Calculated properties

gaseous Fe(dmbd)(CO)3, name: tricarbonyl(2,3-dimethylbutadiene)iron
functional: ωB97M-V//ωB97X-D3(BJ)
remark: not checked against measurements; the double hybrid and the other functionals disagree
first vertical ionization energy: 7.78 eV
IE_ad: 7.06 eV
electron affinity (adiabatic, anion rearranged): 0.49 eV
VDE (rearranged anion): 2.26 eV